Calculated properties

1. CaPt2GaPb [P4/nmm]: DFT-r2SCAN E_form -0.67 eV atom⁻¹